Computed values

anatase titanium dioxide (I4<sub>1</sub>/amd), substitutional bromine impurity at the oxygen site, sublattice concentration 1/20 by hybrid DFT (HSE06) → calculated maximum gap around the Fermi energy 3.278 eV, calculated energy gap between occupied and unoccupied states 0.000 eV [observed: undoped TiO2 (anatase, I41/amd): band gap = 3.2 eV (bulk)]
RbK2BiI6 (R3), Pb substituting for Bi, 1 in 4 by DFT (r2SCAN) → calculated maximum gap around the Fermi energy 2.837 eV, calculated energy gap between occupied and unoccupied states 0.228 eV
stannite-type copper zinc germanium sulfide by DD-PBE0 → calculated maximum gap around the Fermi energy 1.357 eV, calculated energy gap between occupied and unoccupied states 1.357 eV [observed: band gap = 2.25 eV (stannite, 300 K, direct)]
Rb<sub>3</sub>LaCl<sub>6</sub> (R-3), substitutional hafnium impurity at the lanthanum site, sublattice concentration 1/4 by hybrid DFT (HSE06) → calculated maximum gap around the Fermi energy 4.728 eV, calculated energy gap between occupied and unoccupied states 1.675 eV, total spin moment m<sub>s</sub> of the cell 1 μ_B, maximum atom-resolved spin moment 0.573 μ_B